Computed values

When the (110) face of Nb2MoCo in Fm-3m, cubic (4.4 Å film) is calculated with PBEsol+DMFT, the largest long-lived d-shell local moment in the paramagnetic state is 0.312 μ_B, the largest instantaneous d-shell magnetic moment is 1.770 μ_B and the effective mass enhancement is 1.244.
When neutral Fe_Y in Y2FeC4 in Ibam, orthorhombic (28-atom cell) is calculated with PBEsol+DMFT, the largest long-lived d-shell local moment in the paramagnetic state is 2.249 μ_B and the largest instantaneous d-shell magnetic moment is 2.600 μ_B.
We ran PBEsol+DMFT on neutral Vac_Sr in Sr2FeAlO6 in P4/mmm, tetragonal (40-atom cell) and found that its largest long-lived d-shell local moment in the paramagnetic state is 2.879 μ_B and its largest instantaneous d-shell magnetic moment is 3.150 μ_B.
When neutral Vac_Ni in Fe3NiSi4 in R3, rhombohedral (32-atom cell) is calculated with PBEsol+DMFT, the largest long-lived d-shell local moment in the paramagnetic state is 0.654 μ_B and the largest instantaneous d-shell magnetic moment is 1.732 μ_B.
When neutral Vac_Fe in Fe2ZrO5 in Cmcm, orthorhombic (48-atom cell) is calculated with PBEsol+DMFT, the largest long-lived d-shell local moment in the paramagnetic state is 4.719 μ_B and the largest instantaneous d-shell magnetic moment is 4.745 μ_B.
When Ru_S in GaS in R-3m, rhombohedral (1 in 14) is calculated with PBEsol+DMFT, the largest long-lived d-shell local moment in the paramagnetic state is 1.941 μ_B and the largest instantaneous d-shell magnetic moment is 2.199 μ_B.
We ran PBEsol+DMFT on Mg_Mn in full-Heusler MnCo2Al (1 in 8) and found that its largest long-lived d-shell local moment in the paramagnetic state is 3.270 μ_B and its largest instantaneous d-shell magnetic moment is 3.489 μ_B.
When Sn_V in FeVO4 in I-4m2, tetragonal (1 in 4) is calculated with PBEsol+DMFT, the largest long-lived d-shell local moment in the paramagnetic state is 4.333 μ_B and the largest instantaneous d-shell magnetic moment is 4.408 μ_B.
We ran PBEsol+DMFT on Mn_Hf in Th3P4-type Hf3N4 (8.33% Mn) and found that its largest long-lived d-shell local moment in the paramagnetic state is 3.406 μ_B and its largest instantaneous d-shell magnetic moment is 3.613 μ_B.
We ran PBEsol+DMFT on the (101) face of LaCoAs2 in P4/nmm, tetragonal (10.9 Å film) and found that its largest long-lived d-shell local moment in the paramagnetic state is 0.317 μ_B, its largest instantaneous d-shell magnetic moment is 1.446 μ_B and its effective mass enhancement is 1.329.
When Co5Ag3 in P3m1, trigonal is calculated with PBEsol+DMFT, the largest long-lived d-shell local moment in the paramagnetic state is 1.590 μ_B and the largest instantaneous d-shell magnetic moment is 1.860 μ_B.
We ran PBEsol+DMFT on Ru substituting for Ga in chalcopyrite CuGaTe2 in I-42d (1 in 10) and found that its largest long-lived d-shell local moment in the paramagnetic state is 0.649 μ_B and its largest instantaneous d-shell magnetic moment is 1.530 μ_B.
When Pb2FeNbO6 in I4/mmm, tetragonal is calculated with PBEsol+DMFT (remark: not the ground state), the largest long-lived d-shell local moment in the paramagnetic state is 4.663 μ_B and the largest instantaneous d-shell magnetic moment is 4.694 μ_B.
When RuWO5 in Amm2, orthorhombic is calculated with PBEsol+DMFT, the largest long-lived d-shell local moment in the paramagnetic state is 0.215 μ_B, the largest instantaneous d-shell magnetic moment is 1.542 μ_B and the effective mass enhancement is 1.201.
We ran PBEsol+DMFT on CuO in Fm-3m and found that its largest long-lived d-shell local moment in the paramagnetic state is 0.921 μ_B and its largest instantaneous d-shell magnetic moment is 0.962 μ_B.
When the (100) face of Co2Pt in Pnma, orthorhombic (7.7 Å film) is calculated with PBEsol+DMFT, the largest long-lived d-shell local moment in the paramagnetic state is 1.593 μ_B, the largest instantaneous d-shell magnetic moment is 1.907 μ_B and the effective mass enhancement is 3.578.
We ran PBEsol+DMFT on neutral Vac_N in Ti2BN in Cmcm, orthorhombic (32-atom cell) and found that its largest long-lived d-shell local moment in the paramagnetic state is 0.204 μ_B and its largest instantaneous d-shell magnetic moment is 1.588 μ_B.
When Fe3Co2 in I4/mmm is calculated with PBEsol+DMFT, the largest long-lived d-shell local moment in the paramagnetic state is 2.369 μ_B and the largest instantaneous d-shell magnetic moment is 2.653 μ_B.
We ran PBEsol+DMFT on AgNi2AsO6 in R3, rhombohedral and found that its largest long-lived d-shell local moment in the paramagnetic state is 1.882 μ_B and its largest instantaneous d-shell magnetic moment is 1.923 μ_B.
When Sr2RhAuC in P4/mmm, tetragonal is calculated with PBEsol+DMFT, the largest long-lived d-shell local moment in the paramagnetic state is 0.045 μ_B, the largest instantaneous d-shell magnetic moment is 1.093 μ_B and the effective mass enhancement is 1.018.
We ran PBEsol+DMFT on La3Mo2WN6 in C2/m, monoclinic and found that its largest long-lived d-shell local moment in the paramagnetic state is 0.161 μ_B, its largest instantaneous d-shell magnetic moment is 1.745 μ_B and its effective mass enhancement is 1.128.
When CoPd2Al3 in P4/mmm, tetragonal is calculated with PBEsol+DMFT, the largest long-lived d-shell local moment in the paramagnetic state is 0.325 μ_B and the largest instantaneous d-shell magnetic moment is 1.352 μ_B.
We ran PBEsol+DMFT on a (100) slab of CaNiPN (about 7 Å thick (on the ordered crystal's own axes), with Ba for the outermost Ca) and found that its largest long-lived d-shell local moment in the paramagnetic state is 0.015 μ_B, its largest instantaneous d-shell magnetic moment is 0.762 μ_B and its effective mass enhancement is 1.024.
When MnNi5Zn6 in Immm, orthorhombic is calculated with PBEsol+DMFT, the largest long-lived d-shell local moment in the paramagnetic state is 3.080 μ_B and the largest instantaneous d-shell magnetic moment is 3.286 μ_B.